Simulation summary

## ferroelectric orthorhombic HfO2, Ti-Zr pair (Ti(Hf)–Zr(Hf)), charge -1, spin 1/2, about C1 symmetry, nucleus: Hf with 7 O at 2.05 to 2.26 Å, 3.54 Å from the atom with the most spin
PBEsol on HSE06 geometries results
remark: the electron may be partly the host's own
integrated spin magnetization in the atom's Voronoi volume: 0.001 electrons